{"formula": "CuPt2F12", "sg": "P-1", "case": "(011) surface, ending in F over F and F", "xc": "r²SCAN+rVV10", "surface formation energy [J/m2]": 0.39}